Simulation summary

Co₂NiPd in Pmm2, no. 25 / TPSS / density of states within about 0.4 eV of the Fermi level 1.090 states/eV per atom / spin polarisation near the Fermi level -71.54 % / largest spin moment on one atom 1.811 μB / energy of mixing from CoNi and CoPd in the P-6m2 structure 21.60 meV/atom
PbFCl-type europium oxychloride in P4/nmm, no. 129, neutral Li interstitial, 24-atom cell / HSE12 / net spin moment of the cell 49 μB / largest spin moment on one atom 6.088 μB